First-principles data

When AlZn<sub>2</sub>CuS<sub>4</sub> (I-42m) is calculated with DFT-r2SCAN, the bandgap pressure coefficient α<sub>P</sub> is 74.5 meV/GPa, the calculated dE_g/d ln V is -6.19 eV, the calculated direct-gap volume deformation potential a<sub>V</sub> is -6.19 eV and the incompressibility K is 83.1 GPa. When NiY<sub>2</sub>B<sub>10</sub> (Pbam) is calculated with DFT-r2SCAN, the compression modulus is 193 GPa. When PuPbLiBr<sub>6</sub> (P-31c) is calculated with r2SCAN+rVV10, the effective mass of electrons is 27.00 m0. When Fr2RuO2F4 (C2/m) is calculated with r2SCAN shifted to the HSE06 gap, the direct-transition absorption onset at α = 1 × 10⁴ cm⁻¹ is 3.20 eV, the calculated blueshift of the absorption onset from the bandgap is 0.14 eV, the direct-transition absorption onset at α = 10 × 10⁴ cm⁻¹ is 5.01 eV, the optical absorption coefficient for vertical transitions at a wavelength of 589 nm is 0.00 per μm and the ideal PCE at 0.5 μm absorber thickness (direct transitions only) is 1.3 %. When Mg<sub>2</sub>AgCs<sub>2</sub>F<sub>7</sub> (I4/mmm) is calculated with r2SCAN shifted to the HSE06 gap, the long-wavelength refractive index is 1.53, the electronic contribution to the dielectric constant is 2.35, the refractive index n (λ = 589 nm) is 1.54, the long-wavelength Δn is 0.002, the birefringence at a wavelength of 589 nm is 0.002 and the constringence is 81. When NiTmGe<sub>2</sub> (Cmcm) is calculated with DFT-r2SCAN, the Tm 5d PDOS at E<sub>F</sub> (states/eV/Tm atom) is 0.41, the Ni 3d PDOS at E<sub>F</sub> (states/eV/Ni atom) is 0.42, the Ge 4s PDOS at E<sub>F</sub> (states/eV/Ge atom) is 0.055 and the Ge 4p PDOS at E<sub>F</sub> (states/eV/Ge atom) is 0.21. We ran DFT-r2SCAN on Mg3ZnIn12 (P4/mmm) and found that its average atomic basin volume of magnesium from Bader analysis is 8.5 Å^3, its average atomic basin volume of zinc from Bader analysis is 20.0 Å^3 and its average atomic basin volume of indium from Bader analysis is 28.3 Å^3. We ran DFT-r2SCAN on Ga<sub>6</sub>Pt<sub>4</sub>Y (P-6m2) and found that its 4d-projected electron count per Y site in the occupied bands is 1.9, its occupied Y 4d band center relative to the Fermi level is -2.92 eV, its 5d-projected electron count per Pt site in the occupied bands is 8.9, its occupied Pt 5d band center relative to the Fermi level is -3.98 eV, its 4s-projected electron count per Ga site in the occupied bands is 1.1 and its occupied Ga 4s band center relative to the Fermi level is -6.92 eV. We ran DFT-r2SCAN on PdTi<sub>2</sub>Hf (P4mm) and found that its reflectance at 450 nm is 49 %, its reflectance at 550 nm is 56 %, its reflectance at 633 nm is 62 % and its reflectance at 650 nm is 63 %. We ran DFT-r2SCAN on ScY<sub>3</sub>Na<sub>4</sub>O<sub>8</sub> (R-3m) and found that its electron density-of-states effective mass is 1.1 m0, its effective density of states at the conduction band edge at 300 K is 2.8e+19 cm^-3, its energy offset of the second conduction band from the first is 0.18 eV, its valence-band hole effective mass is 3.1 m0, its density-of-states mass m<sub>d</sub>* for holes is 9.2 m0 and its N<sub>v</sub> at 300 K is 7e+20 cm^-3. When Pt<sub>5</sub>YSi (P4/mmm) is calculated with DFT-r2SCAN, the real part of the dielectric constant at a wavelength of 633 nm is 10 and the absorptive part ε<sub>2</sub> of the complex permittivity for 633 nm light is 29. When C<sub>8</sub>H<sub>10</sub>Br<sub>2</sub> (C2/c) is calculated with r2SCAN+rVV10, the average atomic basin volume of carbon from Bader analysis is 9.2 Å^3, the average atomic basin volume of hydrogen from Bader analysis is 6.2 Å^3 and the average atomic basin volume of bromine from Bader analysis is 34.8 Å^3. We ran DFT-r2SCAN on Sn<sub>3</sub>Ni<sub>2</sub>Y<sub>2</sub> (Cmcm) and found that its volume per atom is 21.2 Å³ per atom. We ran DFT-r2SCAN on BiNiIO6 (P-31c) and found that its net magnetization is 0.00 μB/atom. We ran r2SCAN+U on TiMnSm<sub>2</sub>O<sub>6</sub> (P2<sub>1</sub>/c) and found that its electron effective mass along b is 1.6 m0, its conduction-band effective mass at 19° from the c axis is 3.4 m0 and its CB effective mass m<sub>e</sub>* at 19° from the a* direction is 4.8 m0. When Ti<sub>3</sub>Si<sub>4</sub> (Cmcm) is calculated with DFT-r2SCAN, the interband ε<sub>2</sub> averaged over 800–2500 nm is 39. When PuNiCaS<sub>3</sub> (Cmcm) is calculated with DFT-r2SCAN, the calculated band gap in the semiconducting spin channel is 1.68 eV. When FeBON (P4/nmm) is calculated with DFT-r2SCAN, the DOS at the Fermi level is 0.091 per eV per atom. When Y6As2P3S (C2/m) is calculated with DFT-r2SCAN, the volume per atom is 23.2 Å³ per atom. We ran r2SCAN+rVV10 on Zn<sub>3</sub>PBr<sub>2</sub>Cl (Pm) and found that its effective mass of electrons is 0.28 m0. We ran r2SCAN+rVV10 on MgYbBaAs<sub>2</sub> (Cmc2<sub>1</sub>) and found that its solar absorptivity of the opaque material is 71 %, its VLT (10 nm film) is 55 %, its width of the energy range where the principal components of Re ε differ in sign is 0.00 eV and its interband ε<sub>2</sub> averaged over 800–2500 nm is 4.9. We ran r2SCAN+rVV10 on AgPbUS4 (Imma) and found that its effective hole mass parallel to a is 0.81 m0, its hole effective mass along the b axis is 0.92 m0 and its effective hole mass along the crystallographic c axis is 1.3 m0. We ran r2SCAN+U on PuFeLi<sub>2</sub>O<sub>6</sub> (R3) and found that its average QTAIM charge of Li is 0.91 e, its average QTAIM charge of Fe is 1.98 e, its average QTAIM charge of Pu is 2.76 e and its average QTAIM charge of O is -1.09 e. We ran DFT-HSE06 on N<sub>2</sub>H<sub>8</sub>PO<sub>3</sub>F (Pna2<sub>1</sub>) and found that its calculated E<sub>g</sub>^dir is 6.65 eV and its calculated E<sub>g</sub> (with SOC) is 6.65 eV.